CuIn₅S₈ (space group C2) by r2SCAN -> rms vibrational amplitude of Cu in the a direction at 298 K 0.148 Å, b-axis RMS displacement of Cu at 298 K 0.147 Å, 298 K rms displacement ⟨u_c²⟩^(1/2) of copper atoms 0.143 Å, rms vibrational amplitude of In in the a direction at 298 K 0.121 Å, b-axis RMS displacement of In at 298 K 0.116 Å, 298 K rms displacement ⟨u_c²⟩^(1/2) of indium atoms 0.117 Å
Y4N2SeS2 (space group C2/m) by r2SCAN -> rms vibrational amplitude of Y in the a direction at 298 K 0.076 Å, b-axis RMS displacement of Y at 298 K 0.071 Å, 298 K rms displacement ⟨u_c²⟩^(1/2) of yttrium atoms 0.074 Å, rms vibrational amplitude of N in the a direction at 298 K 0.087 Å, b-axis RMS displacement of N at 298 K 0.077 Å, 298 K rms displacement ⟨u_c²⟩^(1/2) of nitrogen atoms 0.081 Å
MnPF (space group P-1) by r2SCAN -> rms vibrational amplitude of Mn in the a direction at 298 K 0.097 Å, b-axis RMS displacement of Mn at 298 K 0.117 Å, 298 K rms displacement ⟨u_c²⟩^(1/2) of manganese atoms 0.112 Å, rms vibrational amplitude of P in the a direction at 298 K 0.100 Å, b-axis RMS displacement of P at 298 K 0.100 Å, 298 K rms displacement ⟨u_c²⟩^(1/2) of phosphorus atoms 0.115 Å
InCrO₄ (space group Cmcm) by r2SCAN+U -> rms vibrational amplitude of O in the a direction at 298 K 0.096 Å, b-axis RMS displacement of O at 298 K 0.102 Å, 298 K rms displacement ⟨u_c²⟩^(1/2) of oxygen atoms 0.089 Å
ordered Hf₀.₅Ti₀.₅S₂ (space group P2/m) by r2SCAN+rVV10 -> rms vibrational amplitude of S in the a direction at 298 K 0.087 Å, b-axis RMS displacement of S at 298 K 0.081 Å, 298 K rms displacement ⟨u_c²⟩^(1/2) of sulfur atoms 0.091 Å
ordered ScSe₀.₂S₀.₈ (space group R-3m) by r2SCAN -> 298 K rms displacement ⟨u_c²⟩^(1/2) of scandium atoms 0.091 Å, root mean square atomic displacement (Sc, ⊥ c, 298 K) 0.093 Å, 298 K rms displacement ⟨u_c²⟩^(1/2) of selenium atoms 0.076 Å, root mean square atomic displacement (Se, ⊥ c, 298 K) 0.078 Å, 298 K rms displacement ⟨u_c²⟩^(1/2) of sulfur atoms 0.077 Å, root mean square atomic displacement (S, ⊥ c, 298 K) 0.076 Å
CaAs₂O₆ (space group P-31m) by r2SCAN -> 298 K rms displacement ⟨u_c²⟩^(1/2) of calcium atoms 0.069 Å, root mean square atomic displacement (Ca, ⊥ c, 298 K) 0.084 Å, 298 K rms displacement ⟨u_c²⟩^(1/2) of arsenic atoms 0.067 Å, root mean square atomic displacement (As, ⊥ c, 298 K) 0.053 Å, 298 K rms displacement ⟨u_c²⟩^(1/2) of oxygen atoms 0.078 Å, root mean square atomic displacement (O, ⊥ c, 298 K) 0.071 Å
CaGd₂O₄ (space group Pnma) by r2SCAN -> rms vibrational amplitude of O in the a direction at 298 K 0.093 Å, b-axis RMS displacement of O at 298 K 0.082 Å, 298 K rms displacement ⟨u_c²⟩^(1/2) of oxygen atoms 0.088 Å
CaCu₂Sn₂ (space group C2/m) by r2SCAN -> rms vibrational amplitude of Sn in the a direction at 298 K 0.103 Å, b-axis RMS displacement of Sn at 298 K 0.102 Å, 298 K rms displacement ⟨u_c²⟩^(1/2) of tin atoms 0.084 Å
Nb₂V₂C₃ (space group C2/m) by r2SCAN -> rms vibrational amplitude of C in the a direction at 298 K 0.060 Å, b-axis RMS displacement of C at 298 K 0.057 Å, 298 K rms displacement ⟨u_c²⟩^(1/2) of carbon atoms 0.060 Å
BaSbF₇ (space group P-1) by r2SCAN -> rms vibrational amplitude of F in the a direction at 298 K 0.142 Å, b-axis RMS displacement of F at 298 K 0.147 Å, 298 K rms displacement ⟨u_c²⟩^(1/2) of fluorine atoms 0.155 Å
Pr₂O₂Te (space group I4/mmm) by r2SCAN -> 298 K rms displacement ⟨u_c²⟩^(1/2) of praseodymium atoms 0.079 Å, root mean square atomic displacement (Pr, ⊥ c, 298 K) 0.074 Å, 298 K rms displacement ⟨u_c²⟩^(1/2) of oxygen atoms 0.094 Å, root mean square atomic displacement (O, ⊥ c, 298 K) 0.077 Å, 298 K rms displacement ⟨u_c²⟩^(1/2) of tellurium atoms 0.097 Å, root mean square atomic displacement (Te, ⊥ c, 298 K) 0.108 Å